First-principles data

SrMo<sub>3</sub>O<sub>6</sub>(PO<sub>4</sub>)<sub>2</sub> [P2<sub>1</sub>/m], (100) face, outermost layer Sr, subsurface O, from the bulk band edges by r2SCAN+U => ionization potential 4.58 eV
CaP7 [P21/c], (10-1) surface, ending in Ca over 2 P by r2SCAN meta-GGA => work function φ 4.17 eV
Mo<sub>2</sub>FeB<sub>2</sub> [P4/mbm], (201) face, outermost layer B, subsurface Mo by r2SCAN meta-GGA => work function φ 4.77 eV
Mo<sub>2</sub>C [P-31m], (10-10) face, outermost layer a half-occupied layer of Mo<sub>2</sub>C, subsurface Mo<sub>2</sub>C by r2SCAN meta-GGA => γ<sub>surf</sub> 3.09 J/m^2
MgP<sub>2</sub> [P4<sub>3</sub>2<sub>1</sub>2], V<sub>Mg</sub> center by HSE06 hybrid DFT (remark: further charges may be stable) => (+/0) thermodynamic transition level above the valence band edge 0.42 eV, donor ionization energy (+/0) 1.73 eV, acceptor ionization energy (0/−) 0.75 eV, (0/−) thermodynamic transition level below the conduction band edge 1.40 eV, (−/2−) thermodynamic transition level above the valence band edge 1.19 eV, (−/2−) thermodynamic transition level below the conduction band edge 0.97 eV
La<sub>3</sub>InO<sub>6</sub> [Cmc2<sub>1</sub>] by r2SCAN with HSE06 band edges => n-type pinning energy below the conduction band minimum 0.50 eV
MgP<sub>4</sub> [P2<sub>1</sub>/c], (001) face, outermost layer a half-occupied layer of P, subsurface Mg, from the bulk band edges by HSE06 hybrid DFT => CBM depth below vacuum 3.78 eV
TlPrMo<sub>2</sub>O<sub>8</sub> [P4/nnc], (112) face, outermost layer O, subsurface O by r2SCAN meta-GGA (remark: 4f levels left out) => energy of filled surface states above the top of the valence band 0.16 eV, average surface stress (f<sub>xx</sub> + f<sub>yy</sub>)/2 (positive in tension) 0.7 N/m